Computed values

4H-carborundum, pair made of Si-site As and Si-site P (AsSi–PSi), lowest-energy structure taken separately for each charge; DD-r2SCAN (remark: the pair may not be bound; its two charges lie on unlike sites or axes; not checked against measurements); transition level above valence band (+2/0) 2.98 eV; pressure coefficient of the transition level's height above the valence band (+2/0) 19 meV/GPa; pressure coefficient of the transition level's depth below the conduction band (+2/0) -16 meV/GPa
tetragonal SrTiO3 (space group I4/mcm), Ir on Ti's site, charge +1, spin 1, about C1 symmetry; DD-PBE0 on HSE06 geometries (remark: some of the distortion may be the host's own); net spin on all the Ir atoms 1.13 electrons; net spin on all the O atoms 0.85 electrons; net spin on all the Sr atoms 0.01 electrons; net spin on all the Ti atoms 0.01 electrons